First-principles data

When Co replacing Zr (Co_Zr) in tetragonal ZrAl3 (space group I4/mmm, #139) (D023 structure) is calculated with DFT-r2SCAN (remark: not checked against measurements; it's magnetic in only some functionals), the formation energy relative to that of Co's most stable site (extreme Al-rich limit, where a native defect costs no energy) is 0.00 eV, the formation energy relative to that of Co's most stable site (extreme Zr-rich limit, where a native defect costs no energy) is 2.91 eV and the formation energy relative to that of Co's most stable site (chemical potentials midway between their two extremes) is 1.04 eV. We ran RPBE on Co on Al's site in CuAl (space group C2/m) (the 4i Al site whose nearest neighbor is Cu at 2.43 Å, cell with β = 125°) (remark: not checked against measurements) and found that its formation energy relative to that of Co's most stable site (extreme Cu-rich limit, where a native defect costs no energy) is 1.56 eV, its formation energy relative to that of Co's most stable site (extreme Al-rich limit, where a native defect costs no energy) is 2.36 eV and its formation energy relative to that of Co's most stable site (chemical potentials midway between their two extremes) is 1.96 eV.